When HfZrN2 in C2/m is calculated with r2SCAN (remark: doubtful: it includes the strain energy of another functional's geometry), the energy of formation is -1.92 eV/atom.
When tetragonal RuCuAl4 in I422, tetragonal is calculated with PET-OMat-S (machine-learned potential), the energy of formation is -0.32 eV/atom.
When a neutral Sb vacancy in NaBeSb in P63/mmc (under -1.6% of biaxial strain in the (0001) plane, 24-atom cell) is calculated with r2SCAN+D4 (remark: doubtful), the net spin moment of the cell is 1 μB.
When a (110)-oriented surface of tetragonal TiVC2 in P4/mmm, tetragonal (6.3 Å slab) is calculated with PBEsol, the work function is 3.95 eV.